A sheet of HfPt2S6 in C2/m (1 layer) was studied in GGA-PBE (remark: doubtful), where its direction-averaged hole mass m<sub>h</sub> (harmonic mean) equals 2.733 m0.

Within vdW-DF-C09, a titanium dopant on a tantalum site (Ti<sub>Ta</sub>) (site 2 of 2) in LuO<sub>8</sub>Ta<sub>2</sub>Y in P2 (1/4 substitution) is found to have a total magnetic moment per cell of 0.980 μ_B and a largest atomic spin magnetic moment of 0.133 μ_B.

Within GGA-PBEsol, Si substituting for As in Nb2AsP in Imm2 (1 in 9) is found to have an electronic DOS in a window of about ±0.4 eV centered on the Fermi energy of 0.362 states/eV per atom.

Within PET-OMat-S (machine-learned potential), the (0001) surface plane of AuLi<sub>2</sub>P in P6<sub>3</sub>/mmc (7.8 Å thick) is found to have a γ<sub>surf</sub> of 0.38 J m⁻².